binary-encounter-Bethe (BEB) theory on G0W0 levels//ωB97X-D3(BJ) run on gaseous MgMe2, name: dimethylmagnesium (remark: not checked against measurements) finished: peak position of the electron-impact ionization cross section = 62 eV
binary-encounter-Bethe (BEB) theory on G0W0 levels//ωB97X-D3(BJ) run on gaseous GeHMe2, name: hydridodimethylgermanium (remark: not checked against measurements) finished: peak position of the electron-impact ionization cross section = 64 eV
binary-encounter-Bethe (BEB) theory on G0W0 levels//ωB97X-D3(BJ) run on gaseous SiH3(NC4H8), name: (pyrrolidino)silane (remark: not checked against measurements) finished: peak position of the electron-impact ionization cross section = 70 eV
binary-encounter-Bethe (BEB) theory on G0W0 levels//ωB97X-D3(BJ) run on gaseous Si(NsBu2), name: (di-sec-butylamido)silicon (remark: not checked against measurements) finished: peak position of the electron-impact ionization cross section = 69 eV
binary-encounter-Bethe (BEB) theory on G0W0 levels//ωB97X-D3(BJ) run on gaseous Se(NMe2)(OH), name: (dimethylamido)(hydroxo)selenium (remark: not checked against measurements) finished: peak position of the electron-impact ionization cross section = 74 eV
binary-encounter-Bethe (BEB) theory on G0W0 levels//ωB97X-D3(BJ) run on gaseous SbF5, name: antimony pentafluoride (remark: not checked against measurements) finished: peak position of the electron-impact ionization cross section = 115 eV
binary-encounter-Bethe (BEB) theory on G0W0 levels//ωB97X-D3(BJ) run on gaseous NHCl, name: chlorohydridonitrogen (remark: not checked against measurements) finished: peak position of the electron-impact ionization cross section = 76 eV
binary-encounter-Bethe (BEB) theory on G0W0 levels//ωB97X-D3(BJ) run on gaseous 1-C6H12, name: 1-hexene (remark: not checked against measurements) finished: peak position of the electron-impact ionization cross section = 72 eV
binary-encounter-Bethe (BEB) theory on G0W0 levels//ωB97X-D3(BJ) run on gaseous CH2FCF2, name: 1,1,2-trifluoroethyl radical (remark: not checked against measurements) finished: peak position of the electron-impact ionization cross section = 106 eV
binary-encounter-Bethe (BEB) theory on Hartree-Fock orbitals with an ωB97M-V threshold run on gaseous BMe2(dmae), name: (2-dimethylaminoethoxy)dimethylborane (remark: not checked against measurements) finished: peak position of the electron-impact ionization cross section = 78 eV
binary-encounter-Bethe (BEB) theory on G0W0 levels//ωB97X-D3(BJ) run on gaseous SbEtCl2, name: dichloro(ethyl)antimony (remark: not checked against measurements) finished: peak position of the electron-impact ionization cross section = 66 eV
binary-encounter-Bethe (BEB) theory on G0W0 levels//ωB97X-D3(BJ) run on gaseous InHMe, name: hydrido(methyl)indium (remark: not checked against measurements) finished: peak position of the electron-impact ionization cross section = 68 eV